Calculated properties

r²SCAN run on orthorhombic Li3Sc3Ag3Al2Ga (Imm2), biaxially strained by -1% in the (001) plane finished: strain energy = 1.179 meV per atom, average in-plane stress (tensile positive) = -1.137 GPa
GFN1-xTB (tight binding) run on cubic Cu7Si (Fm-3m), +0.5% uniaxial strain parallel to [110] finished: strain energy = 0.059 meV per atom, stress along the uniaxial loading direction (positive for tension) = 0.296 GPa
SevenNet-0 (machine-learned potential) run on monoclinic Ag3NbS2TeSe (Cm), biaxially strained by +1% in the (001) plane finished: strain energy = 0.667 meV per atom, average in-plane stress (tensile positive) = 0.346 GPa
GGA-PBEsol run on Si2SnGe (Cc), +2% uniaxial strain along [001], other dimensions held finished: strain energy = 4.036 meV per atom, stress along the uniaxial loading direction (positive for tension) = 2.680 GPa
PET-OMat-S (machine-learned potential) run on monoclinic CuAgB2S2Se2 (C2), ε_biax = +1.6% in the (010) plane, all other strains zero finished: strain energy = 4.899 meV per atom, average in-plane stress (tensile positive) = 2.839 GPa
LDA run on orthorhombic CdZnTe2 (Pmm2), biaxially strained by -2% in the (001) plane finished: strain energy = 4.517 meV per atom, average in-plane stress (tensile positive) = -1.209 GPa
r2SCAN+D3(BJ)-ATM run on Bi3S3O2 (I4/mmm), -1.5% uniaxial strain along [100] finished: strain energy = 1.491 meV per atom, stress along the uniaxial loading direction (positive for tension) = -1.544 GPa
PET-OMat-S (machine-learned potential) run on FeCo2Ga (Fm-3m), +0.8% biaxial strain in the (001) plane finished: strain energy = 0.978 meV per atom, average in-plane stress (tensile positive) = 1.687 GPa
r²SCAN run on tetragonal CdAs2 (I4_122), biaxially strained by -3% in the (110) plane finished: strain energy = 16.45 meV per atom, average in-plane stress (tensile positive) = -3.641 GPa
LDA run on cubic BAs (F-43m), +0.8% uniaxial strain along [110] finished: strain energy = 0.794 meV per atom, stress along the uniaxial loading direction (positive for tension) = 2.494 GPa
r²SCAN run on 2H-SiC (P6_3mc), +2.4% strain along [1-100], no Poisson relaxation finished: strain energy = 9.524 meV per atom, stress along the uniaxial loading direction (positive for tension) = 12.22 GPa
PET-MAD-S 1.6 (machine-learned potential) run on orthorhombic InAl3PAs3 (Pmm2), -3% strain along [010], no Poisson relaxation finished: strain energy = 8.568 meV per atom, stress along the uniaxial loading direction (positive for tension) = -3.974 GPa
r²SCAN run on CdGaSbSe (R3m), -3% biaxial strain in the (0001) plane, other dimensions held finished: strain energy = 22.50 meV per atom, average in-plane stress (tensile positive) = -4.263 GPa
r²SCAN run on zinc-blende MgTe, +1% uniaxial strain parallel to [001] finished: strain energy = 0.247 meV per atom, stress along the uniaxial loading direction (positive for tension) = 0.237 GPa
GGA-PBEsol run on tetragonal AgCuCdSiSe4 (I-4), +3.6% strain along [110], no Poisson relaxation finished: strain energy = 8.928 meV per atom, stress along the uniaxial loading direction (positive for tension) = 3.324 GPa
LDA run on orthorhombic CsHO (Cmc2_1), ε_biax = +3% in the (001) plane, all other strains zero finished: strain energy = 6.241 meV per atom, average in-plane stress (tensile positive) = 1.968 GPa
PET-OMAD-S (machine-learned potential) run on tetragonal GeO2, biaxially strained by -1% in the (110) plane finished: strain energy = 3.880 meV per atom, average in-plane stress (tensile positive) = -6.707 GPa
GFN1-xTB (tight binding) run on 2H-AlP, biaxially strained by +0.8% in the (0001) plane finished: strain energy = 1.318 meV per atom, average in-plane stress (tensile positive) = 1.182 GPa
GGA-PBEsol run on rhombohedral InAlP2 (R3m), biaxially strained by +3% in the (11-20) plane finished: strain energy = 18.75 meV per atom, average in-plane stress (tensile positive) = 4.276 GPa
r²SCAN run on CaIrO3-type MgSiO3, +1% uniaxial strain parallel to [010] finished: strain energy = 1.038 meV per atom, stress along the uniaxial loading direction (positive for tension) = 4.086 GPa
SevenNet-0 (machine-learned potential) run on rhombohedral SrPbSn2O6 (R3), +0.8% uniaxial strain parallel to [0001] finished: strain energy = 0.196 meV per atom, stress along the uniaxial loading direction (positive for tension) = 0.501 GPa
r²SCAN run on rhombohedral Ga2Al2BAs5 (R3m), ε_biax = +1.5% in the (10-10) plane, all other strains zero finished: strain energy = 5.714 meV per atom, average in-plane stress (tensile positive) = 2.800 GPa
Stillinger-Weber (force field) run on Cd4HgSeTe4 (I-4), +2.4% uniaxial strain along [110] finished: strain energy = 2.901 meV per atom, stress along the uniaxial loading direction (positive for tension) = 1.198 GPa
GGA-PBEsol run on CdGeP2 chalcopyrite, ε_biax = -3% in the (110) plane, all other strains zero finished: strain energy = 23.06 meV per atom, average in-plane stress (tensile positive) = -5.923 GPa